First-principles data

CdSn3O4 in P4mm, No. 99 by rev-vdW-DF2 -> formation energy -1.26 eV/atom
TiSn2PtS8 in P2/m, No. 10, uniaxially strained by -0.75% along [100] by LDA -> calculated band gap 0.00 eV